Simulation summary

Compound  Space group  Theory  Optical reflectivity R at 450 nm [%]  Optical reflectivity R at 550 nm [%]  Optical reflectivity R at 633 nm [%]  Optical reflectivity R at 650 nm [%]
YZnAl  P6̄m2  DFT-r2SCAN  38  43  51  53
BaAg2Au4  I4/mmm  DFT-r2SCAN  52  62  62  63
Sr₂CaNi₇B₂  R3̄m  DFT-r2SCAN  46  52  55  56
La₂NiSi  Amm2  DFT-r2SCAN  48  55  56  56
Y₅Se₇  C2/m  r2SCAN+rVV10  25  20  17  16
AgMo₆Se₈ Chevrel phase  -  DFT-r2SCAN  40  44  41  41
YPd₃B  P4mm  DFT-r2SCAN  58  55  58  58
Y₆MgAg₅  Immm  DFT-r2SCAN  38  45  49  50